DFT results

formula & symmetry & case & method & E_surf [J m⁻²] & experimental value \\
\hline
rock-salt MgO(110) surface & - & film 16.5 angstroms in thickness & rigid-ion Morse (force field) & 2.02 & MgO (Fm-3m): mean surface energy 1.2 J/m² (298 K) \\
Fe₂PtNi(110) surface & Pmmm, #47 & film 6.3 angstroms in thickness & EAM (force field) & 2.13 & - \\
Li₉Bi₂Sb(001) surface & Immm, #71 & film 7.0 angstroms in thickness & PET-MAD-S 1.6 (machine-learned potential) & 0.62 & - \\
Co₆Pd(100) surface & C2/m, #12 & film 11.8 angstroms in thickness & MEAM (force field) & 2.33 & - \\